[r²SCAN+rVV10] AgP (No. 12), NM calculation: theoretical energy gap = 0.0 eV
[HSE06] MgVO2 (No. 166): theoretical energy gap = 3.2 eV
[r2SCAN] Ba3(BO3)2 (No. 166), NM calculation: theoretical energy gap = 3.4 eV
[HSEsol] Fr2AgInCl6 (No. 225): theoretical energy gap = 2.4 eV
[HSE06] TiGeF6 (R3): theoretical energy gap = 5.0 eV
[r2SCAN] Be3P2 (P42/nmc): theoretical energy gap = 1.1 eV
[HSE06] AgPF6 (No. 225): theoretical energy gap = 5.5 eV
[PBE0] LaZrF7 (No. 4): theoretical energy gap = 9.4 eV
[r²SCAN+U] NiHf2O5 (No. 2): theoretical energy gap = 3.7 eV
[G0W0 with spin-orbit coupling] Sb2Te3 (No. 62): theoretical energy gap = 0.7 eV [experimental value: Sb2Te3 (phase not stated): band gap = 0.3 eV (thermal gap, slowly crystallized samples; zero gap also reported)]
[r2SCAN] GaSi3 (No. 51): theoretical energy gap = 0.0 eV
[r2SCAN] LiMnSe2 (No. 227): theoretical energy gap = 0.0 eV